DFT results

r2SCAN+rVV10 run on Si0.5Ge0.5(100)(2×1) with two H per dimer (one on each atom), etch step (*Ge)2(*SiH)Ge• + COF2(g) → (*Ge)2(*SiH)GeF + COF(g) (the dangling bond taking F from COF2), in-plane cell area of 1.22 nm² (remark: one random arrangement of the alloy) finished: Ge-F distance at the transition state (a bond that the reaction forms) = 2.16 Å, scissile F–C bond length in the transition structure = 1.53 Å, lower limit of the transition-state imaginary vibrational frequency = 540 cm^-1